Simulation summary

1. sinoite (Si2N2O), complex formed by Al incorporated on the Si sublattice and Al incorporated on the Si sublattice, ground-state configuration in each charge state: HSE06 (remark: the supercell may bias an open shell's anisotropy; a charge isn't stable at this strain; not checked against measurements) shift of the defect formation energy on +1.5% hydrostatic volume change, q = +1, Fermi level pinned at the valence band maximum -164 meV, formation enthalpy change of the defect in charge state +1 with +2% equibiaxial strain in the (001) plane, Fermi energy at the valence-band edge -389 meV, change in defect formation energy at +1% strain under uniaxial stress along [100], charge state +1, Fermi level at the VBM -80 meV